DFT results

Task: estimate the DFT-r2SCAN result for an O atom (bonded to 1 In, 1 Ga and 1 Zn; 3.64 Å from the defect) at interstitial H (charge +1; as a hydroxyl; nearest metals Ga at 2.3 Å, Ga at 2.4 Å, In at 2.6 Å, Ga at 3.0 Å and Ga at 3.0 Å) in a-InGaZnO4 obtained at a quenching rate of 3 K ps⁻¹ (remark: such values missed their lab check; a learned potential made the glass).
Answer: electric quadrupole coupling constant C_Q of the O-17 nucleus 5.69 MHz and quadrupolar asymmetry parameter ηQ 0.46